| Compound | Symmetry | System | Theory | Remark | Result |
|---|---|---|---|---|---|
| asymmetric 85° (1 -1 0 1)/(-5 6 -1 -7) grain boundary in hcp Ru | - | - | PBEsol + Landauer transport | the same calculation in r2SCAN missed its lab check | specific resistance 0.634 fΩ m²; average electron reflection coefficient, incident from the (1 -1 0 1) grain 50.6 %; average electron reflection coefficient, incident from the (-5 6 -1 -7) grain 51.4 %; ballistic Landauer conductance per unit area 0.8048 ×10¹⁵ S/m² |
| diamond-cubic germanium | Fd-3m | H interstitial, charge -1, no free-carrier scattering, 1e20 defects/cm³ | HSE06 (partly with r2SCAN force constants) + T-matrix and Boltzmann transport | the same calculation in r2SCAN missed its lab check on dopants that give free carriers; from a small supercell, whose images affect the defect strongly | lattice thermal conductivity at 300 K with a boundary scattering length of 20 nm 7.48 W/mK; lattice thermal conductivity at 300 K with a boundary scattering length of 100 nm 14.9 W/mK; lattice thermal conductivity at 300 K with a boundary scattering length of 1000 nm 25.9 W/mK |
| Rh_5 cluster on the clean TiN(100) surface | - | lowest flat-lying form | r2SCAN+rVV10 | - | shortest intracluster Rh–Rh distance 2.63 Å; nearest-neighbor distance to a surface N atom 1.93 Å; Σq_Bader over the cluster atoms -1.55 e; total Hirshfeld spin moment of the cluster 0.0 Bohr magnetons; cluster–support adhesion energy, E_adh (gas-phase cluster fixed in the adsorbed geometry as reference, positive for binding) 12.99 eV |
| Ti-doped monoclinic ZrO2 (P21/c) with 12.5% of cation sites substituted | - | stress-free, one quasi-random Zr28Ti4O64 cell | HSE06 hybrid DFT | not checked against measurements | shortest lattice parameter of the pseudocubic cell 5.107 Å; second-longest pseudocubic lattice parameter 5.158 Å; longest pseudocubic lattice constant 5.302 Å |
| H_i in a-In-Ga-Zn-O (In:Ga:Zn = 1:1:4) | - | mean over sites | HISS | a learned potential made the glass; not checked against measurements; some of its traps are shallow in r2SCAN, and may ionise in a larger cell | energy of a hydroxyl with two nearby trapped electrons relative to the hydride in charge state -1 -0.34 eV |
| α-cristobalite SiO2(101) surface with a single-silanol density of 4.9 nm⁻² | - | reaction O-Hf(NEt2)3* + H2O + H2O → O-Hf(NEt2)2(OH)* + HNEt2 + H2O (co-reactant's ligand exchange; following O-H* + Hf(NEt2)4 → O-Hf(NEt2)3* + HNEt2; the grafted Hf is bonded to one O and one OH of the surface), 1.63 nm² cell | r2SCAN+rVV10 | this method missed its lab check on barriers; a barrierless path may exist; a higher saddle may lie on the way; a lower path may exist | transition-state energy relative to the adsorbed state 0.42 eV; ΔE‡ measured from the infinitely separated reactants -0.74 eV |
| polycrystalline fluorite CoSi2 interconnect line with a 2 nm nonconducting liner | - | trench twice as deep as wide, 295 K, diffuse walls, grains as long as the conductor is wide | LAK + a Boltzmann-Landauer line model | not checked against measurements; some of the line model's inputs missed their lab checks; the grain boundaries' resistance may not be converged; a grain boundary is taken without spin, though a magnetic state lies lower; the grain boundaries' resistance may depend on the cell | linear resistance (R per unit length) of the line in a 10 nm wide trench 5690 Ω/μm; linear resistance (R per unit length) of the line in a 15 nm wide trench 1240 Ω/μm; linear resistance (R per unit length) of the line in a 20 nm wide trench 485 Ω/μm; linear resistance (R per unit length) of the line in a 50 nm wide trench 37.4 Ω/μm |
| hydroxylated m-ZrO2(-111) with 4.5 bridging OH/nm² | - | reaction O-H* + Ru(EtCp)2 → O-Ru(EtCp)* + EtCpH (Ru(EtCp)2 = bis(ethylcyclopentadienyl)ruthenium) at a full inhibitor layer of acetic acid (bound by AcOH + OH* → C2H3O2* + H2O; 4.5 per nm²), less one molecule per cell,, 1.33 nm² cell, gas at 10 Pa | transition-state theory on ωB97M-V//r2SCAN+rVV10 | not checked against measurements; with estimated vibrations | log10 of the site-normalized net reaction rate in s⁻¹ at 150 °C, with competing channels neglected -28.1; log10 of the site-normalized net reaction rate in s⁻¹ at 250 °C, with competing channels neglected -22.6; log10 of the site-normalized net reaction rate in s⁻¹ at 350 °C, with competing channels neglected -19.3 |
| gas-phase reaction ZrCl3(hfac) → ZrCl3 + hfac | - | hfac: hexafluoroacetylacetonato | PBE0-D3(BJ) | - | r_min(Zr–O), leaving ligand, reactant 2.099 Å; largest Zr-O separation between the centre and the leaving ligand in the reactant 2.186 Å; total Mayer-Wiberg bond order to the leaving ligand 0.96; Bader fragment charge of the leaving ligand before dissociation -0.69 e; electronic dissociation energy to frozen fragments 576 kJ mol⁻¹ |
| monoclinic HfO2(-111) hydroxylated to 2.3 bridged and 2.3 terminal OH groups/nm² | - | C atom (bonded to 2 H, C and Zn, and to Hf of the surface) of intact adsorbed ZnEt2, coverage 0.76 per nm² | HSE06 ΔSCF on r2SCAN+rVV10 geometries | its lab check passed, but had no case like this | C 1s XPS peak position on a binding-energy scale zeroed at the adsorbate-free surface's vacuum level and calibrated with one measured line 288.73 eV |
| reaction Mo((CH3)3CN)(N(CH3)2)* → Mo(N(CH3)2)* + (CH3)3CN* on Si-terminated hexagonal MoSi2(10-11) | - | - | RPBE//rev-vdW-DF2 | this method puts whole depositions too far uphill | reaction energy for separately adsorbed reactants and products -0.93 eV |
| Pca21-phase Hf0.5Zr0.5O2 doped with 6.25% Al and 6.25% Sc (cation-site basis) and containing 3.12% compensating O vacancies (O-site basis) | - | stress-free, one quasi-random Hf14Zr14Al2Sc2O62 cell, single domain, axis 1 the long one and 3 along the polarization as counted from fluorite | r2SCAN meta-GGA | not checked against measurements; a more distorted form of the stress-free polar phase is lower | elastic stiffness constant C44 66 GPa; elastic stiffness constant C55 46 GPa; elastic stiffness constant C66 95 GPa |
| regular Si-N bond near the interface of Si3N4 on Si(001) | - | 0.5 Å into the Si from interface 1, total charge 0, reaction: Si-N + H2O → Si-OH + H-N | r2SCAN meta-GGA | one path at one site in one model; the start is hardly a minimum; only H's modes are counted, with one too many at the saddle; not checked against measurements | ZPE correction to the forward barrier (H) 0.000 eV; zero-point correction to the forward migration or reaction barrier for ²H 0.000 eV; ZPVE correction to the reverse reaction barrier with H 0.023 eV; ΔE_ZPE,rev (D) 0.016 eV; ΔZPE of reaction for H -0.023 eV; zero-point energy correction to the reaction energy, with deuterium -0.016 eV |
| electron ionization of gaseous TaI with loss of a neutral iodine atom to leave Ta⁺ + 2e⁻ | - | - | PBE0-D3(BJ)//ωB97X-D3(BJ) | not checked against measurements; includes a large, rough spin-orbit shift; a ground state's spin is unsure; an atom's spin-orbit lowering may be too small | thermodynamic threshold (T = 0 K) 10.19 eV |
| amorphous multicomponent oxide with In, Ga and Zn cations in a mole ratio of 1:1:2 | - | O atom (bonded to 2 Ga and 1 Zn; 2.77 Å from the defect) at interstitial H (charge -1; as H on metal; nearest metals Zn at 1.6 Å, Zn at 1.9 Å, Zn at 2.6 Å, Ga at 2.8 Å and Zn at 3.2 Å) | HSE06 on r2SCAN geometries | such values missed their lab check; a learned potential made the glass; usually not the lowest form at this charge | ¹⁷O quadrupole coupling constant (C_Q) -4.55 MHz |
| amorphous Si3N4 with 4.3 NH2 and 4.3 NH per nm² | - | reaction N-H* + MoCl5 → N-MoCl4* + HCl, 1.16 nm² cell, gas at 10 Pa | transition-state theory on rev-vdW-DF2//r2SCAN+rVV10 | this method missed its lab check on sticking probabilities; its edge-sharing tetrahedra may be unusually reactive; one patch of a glass that a learned potential made; the adsorbed by-product has given its proton to another atom; the slab has a lower form | log10 of the backward rate constant (s⁻¹) at 250 °C 11.2 |
| B4 zinc monoxide | - | F substituting for O complexed with Cu substituting for Zn, charge 0 | r2SCAN meta-GGA | - | average Bader charge of 2 O atoms 3.8 Å from the defect center -1.27 e; Zn Bader charge (one atom, 3.9 Å from the defect center) 1.26 e; Zn Bader charge (one atom, 4.0 Å from the defect center) 1.26 e; average Bader charge of 2 O atoms 4.2 Å from the defect center -1.27 e |
| freestanding (001)-oriented brookite (Pbca) TiO2 film 6 cation layers thick | - | indexed on a 9.2 × 5.4 × 5.1 Å cell, with 3 H2O taken up on each face per 50 Å² cell | LDA on r2SCAN+rVV10 geometries | not checked against measurements; sensitive to the arrangement of H | magnitude of the vacuum potential step across the slab 0.00 eV |
| RuAl | Pm-3m | Cr on Ru's site | r2SCAN meta-GGA | - | Ω_rel (supercell size: 216 sites) 2.3 Å^3; shortest defect–Al distance 2.66 Å; net atomic charge of the Cr defect atom from Bader analysis 0.26 e; local magnetic moment of the Cr defect atom, positive when parallel to the cell's total moment 3.16 Bohr magnetons |
| amorphous SiBCN with 8% H (modelled as Si28B24N54C8H10) | - | reaction B-N + H2O → B-OH + H-N of one molecule with one B-N bond, at one 1.43 Å bond picked as typical, with the attacked B bonded to 3 N, and the leaving N to 3 B at angles of 111° and 123° to the bond | PBE0-D3(BJ) on r2SCAN+rVV10 geometries | the glass is a bond-switching model; this glass's gap and easiest reactions may be those of defects | computed Γ-point band gap of the cell before the molecule is introduced 4.09 eV; computed Eg (supercell, Γ, pre-reaction complex) 4.09 eV |
| reaction Ni(CH3CH(CH3)NC(CH3)NC(CH3)CH3)* → Ni* + CH3CH(CH3)NC(CH3)NC(CH3)CH3* on Al/Ni-terminated NiAl(110) | - | - | harmonic transition-state theory on optB88-vdW//rev-vdW-DF2 | the same calculation in rev-vdW-DF2 missed its lab check on barriers | log10(k1/s⁻¹), forward step, T = 200 °C 5.9; log10(k1/s⁻¹), forward step, T = 300 °C 7.1; log10(k1/s⁻¹), forward step, T = 400 °C 7.9; log10 of the site-normalized backward rate constant in s⁻¹ at unit coverages, 300 °C 10.0 |
| Ta | Im-3m | Ni on Ta's site | PBEsol on r2SCAN geometries | not checked against measurements | Ni defect formation energy (reference: elemental bulk Ni) 0.08 eV |
| amorphous indium zinc oxide (1:5 In:Zn) with one O replaced by N | - | at an O site originally bonded to Zn at 1.93 Å, Zn at 1.99 Å, Zn at 2.04 Å, Zn at 2.07 Å | HSE06 hybrid DFT | a learned potential made the glass; not checked against measurements, and a related check on crystals missed; one site in one model | reaction energy for filling the oxygen vacancy with ½N2 (charge state 0 → -1, Fermi level at the CBM, negative if favorable) 0.93 eV; reaction energy for filling the oxygen vacancy with ½N2 (charge state +2 → -1, Fermi level at the CBM, negative if favorable) 1.80 eV |
| clean Ir(111) | - | C atom (bonded to H and 2 C, and to Ir of the surface; C-C 1.43 to 1.48 Å, C-surface Ir 2.28 Å) of intact adsorbed CpH, coverage 0.98 per nm² | r2SCAN on r2SCAN+rVV10 geometries | - | ground-state Bader charge of C -0.16 e; Bader charge of C with the core hole (hole charge included) -1.16 e; screening electrons gained by the adsorbate with the core hole (Bader count, which overstates charge transfer) 0.85 |
| W_3 on hydroxylated α-Al2O3(0001) (15.3 bridging OH nm⁻²) | - | lowest flat-lying form | r2SCAN+rVV10 | the flat form isn't level | shortest intracluster W–W distance 2.28 Å; nearest-neighbor distance to a surface O atom 2.16 Å; Σq_Bader over the cluster atoms 0.14 e; total Hirshfeld spin moment of the cluster 1.6 Bohr magnetons; cluster–support adhesion energy, E_adh (gas-phase cluster fixed in the adsorbed geometry as reference, positive for binding) 2.52 eV |
| am-InGaZnO4 | - | O atom (bonded to 1 In and 2 Ga; 2.88 Å from the defect) at an O vacancy holding two H (charge 0; as two H on metals; the missing O was bonded to 3 In and 1 Ga; nearest metals Ga at 1.7 Å, In at 2.1 Å, In at 2.3 Å, In at 2.6 Å and Zn at 3.4 Å) | r2SCAN meta-GGA | such values missed their lab check; a learned potential made the glass | ¹⁷O quadrupole coupling constant (C_Q) 4.48 MHz; asymmetry parameter η of the electric field gradient tensor 0.63 |
| oxygen-deficient Y-doped rutile TiO2 (2 Ti-site Y and 1 O vacancy in 8 f.u.) | - | lowest arrangement found, (101) film clamped to the lattice of SnO2, space group P1, the ideal rutile cell's axes, single domain at 0 K and fixed strain | DFT-LDA | the same calculation in r2SCAN+rVV10 missed its lab check; r2SCAN+rVV10 missed a lab check of how strain shifts anatase's soft mode; undoped rutile TiO2 comes out much too soft | out-of-plane induced polarization at 1 MV/cm (softer sense) 3.05 μC/cm²; volumetric energy storage density (ESD) at 1 MV/cm across the film thickness in the softer bias polarity 1.52 J/cm³ |
| slab of hexagonal wurtzite Al0.67Sc0.33N(0001) in contact on both sides with the (0001) surface of short-circuited rhenium electrodes | - | 8 cation planes thick, ordered alloy with zigzag chains of the rarer cation, hcp Re strained to fit the film, abrupt single-domain model | PBEsol on r2SCAN+rVV10 geometries | not checked against measurements | out-of-plane electric field E_film (negative if opposed to the polarization P) 0.7 MV/cm |
| diamond cubic elemental silicon | Fd-3m | substitutional S complexed with substitutional C, charge +1, spin 1/2, about C3v symmetry, nucleus: S with 3 Si at 2.30 to 2.31 Å, part of the defect, 3.21 Å from the atom with the most spin | HSE06 hybrid DFT | sensitive to the k-mesh | CQ(³³S) 23.9 MHz; ηQ 0.00; atomic spin population (Voronoi partitioning) 0.020 electrons; spin-up minus spin-down s occupation in the atom's PAW sphere 0.005 electrons; Np↑ − Np↓ in the atom's PAW sphere 0.008 electrons |
| gas-phase reaction Si(OCH3)3(CH2CH2CH3) + B(OH)(OSiH3)2 → Si(OCH3)2(CH2CH2CH3)(OB(OSiH3)2) + CH3OH | - | second reactant: a molecular model of boron's hydroxyl; surface modeled: silica | transition-state theory with Eckart tunneling on PBE0-D3(BJ)//ωB97X-D3(BJ) | not checked against measurements | log10 k at 100 °C (high-pressure limit, k in cm³ molecule⁻¹ s⁻¹) -28.4; log10 k at 200 °C (high-pressure limit, k in cm³ molecule⁻¹ s⁻¹) -26.0; log10 k at 300 °C (high-pressure limit, k in cm³ molecule⁻¹ s⁻¹) -24.4; log10 k at 400 °C (high-pressure limit, k in cm³ molecule⁻¹ s⁻¹) -23.2 |
| Nb-doped 2H-WS2 (P63/mmc, 12.5% of W sites substituted, 2.3×10²¹ cm⁻³) | - | bulk layered crystal, periodic array of neutral dopants, at the undoped r2SCAN+rVV10 lattice, no spin-orbit coupling | HSE06 on r2SCAN+rVV10 geometries | not checked against measurements | doping-induced shift of the lowest level of the split conduction band edge 0.096 eV; lowest-sublevel spectral weight of the split conduction band minimum (CBM) 75 %; doping-induced shift of the second-lowest level of the split conduction band edge 0.157 eV; Bloch spectral weight of the next-to-lowest level of the split CB edge 20 % |
| perovskite-structured CaZrO3 | - | (111) film at 0% biaxial strain, space group P21/c | DFT (PBEsol) | not checked against measurements | softest optical mode frequency at Γ (20 atoms per cell, LO-TO splitting not included) 77 cm⁻¹; maximum optical phonon frequency at Γ (20-atom cell, LO–TO splitting neglected) 756 cm⁻¹ |